Simulation summary

HSE06 on r²SCAN geometries gives an In atom (neighbours O at 2.08, 2.10, 2.18 and 2.35 Å; H at 1.78 Å; nearest metal Zn at 3.07 Å; 1.78 Å from the defect) at an O vacancy holding one H (charge 0; as H on metal; the missing O was bonded to 2 In and 2 Zn; nearest metals In at 2.0 Å, Zn at 2.0 Å, In at 2.2 Å, Zn at 2.7 Å and Ga at 3.6 Å) in amorphous In-Ga-Zn oxide (In:Ga:Zn = 5:1:6) (remark: a learned potential made the glass; this form is never the stable one in HSE06) a net s spin on the atom (in its PAW sphere) of -0.003 electrons, a net p spin on the atom (in its PAW sphere) of 0.006 electrons and a net d spin on the atom (in its PAW sphere) of 0.007 electrons.
RPBE on r²SCAN+rVV10 geometries predicts that a polar Pca2_1 Hf0.5Zr0.5O2(001) slab between the (110) faces of two molybdenum electrodes shorted together (8-cation-plane ordered alloy film, Mo (bcc) strained to match, abrupt contacts, down-polarized single-domain state, P vs. cubic fluorite, top contact with 1/2 added H per terminal cation) (remark: not checked against measurements) has a shift of the top interface's electron barrier from the stoichiometric interface's of -0.06 eV.
HSE06 predicts that the point defect Ga_i in monoclinic gallium sesquioxide (charge +2, spin 1/2, about Cs symmetry, nucleus: O with 3 Ga at 1.85 to 1.98 Å, 2.94 Å from the atom with the most spin, mean of 2 alike) (remark: this charge is never the stable one) has an isotropic ¹⁷O hyperfine coupling a of -88.4 MHz, an axial ¹⁷O hyperfine coupling b (A∥ = a + 2b) of -13.2 MHz, a quadrupole coupling eQVzz/h of ¹⁷O of 5.90 MHz, a field-gradient asymmetry η of 0.29, a net spin on the atom (in its Voronoi cell) of 0.086 electrons and a net s spin on the atom (in its PAW sphere) of 0.010 electrons.
PW6B95-D3(BJ)//ωB97X-D3(BJ) gives the abstraction SiBr4(g) + SiCl3(g) → SiBr3(g) + SiBrCl3(g) (remark: the same calculation in ωB97M-V missed its lab check on activation energies) an activation enthalpy at 298 K (from separated reactants, doublet path) of 22.9 kJ/mol.